Simulation summary

1. ZrNiSi in P63mc: TASK average DOS within approximately ±0.2 eV of the Fermi level 0.220 states/eV per atom